Computed values

Q: What does PBEsol give for Na2GeBr3Cl2I in Cm?
A: The average electron effective mass is 0.47 m_e.

Q: What does HSE06 give for mercury tungstate in I4_1/a?
A: The average electron effective mass is 0.58 m_e.

Q: What does r2SCAN+D3(BJ) give for C5H5FIN in P2_1/m (under 3 GPa pressure)?
A: The average electron effective mass is 1.21 m_e.

Task: estimate the HSE06+D3(BJ) result for C23H12F3NO6S4 in P-1.
Answer: average electron effective mass 4.74 m_e

Task: estimate the PBEsol result for zinc selenide in P6_3mc.
Answer: average electron effective mass 0.09 m_e
As measured, ZnSe (F-43m) has an electron mass of 0.14 m_e (298 K).

Q: What does PBEsol give for AlMnSi in Pnma (remark: doubtful)?
A: The average electron effective mass is 1.25 m_e.

Q: What does r²SCAN give for Cu2TlRbH4 in F-43m (lattice fixed to that of RbKCu2H4)?
A: The average electron effective mass is 0.38 m_e.

Task: estimate the LAK result for Pb3GeSe4 in I4/mmm.
Answer: average electron effective mass 0.22 m_e